Calculated properties

compound  symmetry  method  result
PtRh2Y  R-3m  DFT-r2SCAN  density of states at the Fermi level with spin-orbit coupling 0.47 per eV per atom; spin-orbit-corrected cohesive energy E_coh 5.70 eV atom⁻¹
C18H15AlCl3P  P-1  DFT-r2SCAN  r²SCAN energy gap without spin-orbit interaction 4.15 eV
PdLaCa2  Cmcm  DFT-r2SCAN  elastic constant C44 8.8 GPa; elastic constant C55 17.2 GPa; elastic constant C66 20.2 GPa
ZrMn2F8  I-4  r²SCAN+U  antiferromagnetic ordering temperature 10 K; MFA critical temperature Tc 18 K; ΘCW -21 K; magnon band width 2.0 meV; maximum magnon velocity 0.64 km/s; lowest magnon propagation speed 0.33 km/s
PtRuTi2  P4/mmm  DFT-r2SCAN  magnitude of e²qQ/h at the Ru site 17.9 MHz; position of the highest-frequency peak in the ruthenium NQR spectrum 5.38 MHz
WK3Br2Cl6  C2/m  r²SCAN+U+rVV10  calculated Eg^dir 1.00 eV; calculated band gap including spin-orbit coupling 0.82 eV
TaYCa2N4  P2/m  DFT-r2SCAN  elastic constant C11 371 GPa; elastic constant C12 80.6 GPa; elastic constant C13 73.3 GPa; elastic constant C22 360 GPa; elastic constant C23 72.8 GPa; elastic constant C33 332 GPa
C16H14N2S3  P-1  r²SCAN+rVV10  E_form 0.0 eV atom⁻¹